Crystal	Symmetry	Functional	Shear modulus [GPa]	Young's modulus [GPa]
Mn2CuAl3	Cmmm	r²SCAN	79	190
CuGaF6	R-3	r2SCAN+U	50	115
LaPr3Ga4O12	Pm	r²SCAN	90	231
Cu2InAlSe4	I-4	r²SCAN	27	71
CrTi3Te6	R-3	r²SCAN	29	70
Hf4CoGa	F-43m	r²SCAN	54	142
CaNi2Ge2	I4/mmm	GGA-PBEsol	43	113
NaCoAs	P4/nmm	LDA	34	84
Ca2Ge3O8	C2/m	r2SCAN+rVV10	64	169
YHf3Ir2	Fmm2	r²SCAN	39	106
Fe2MoAl	Fm-3m	r²SCAN	93	234
AgMg2GaTe4	I-42m	r²SCAN	15	40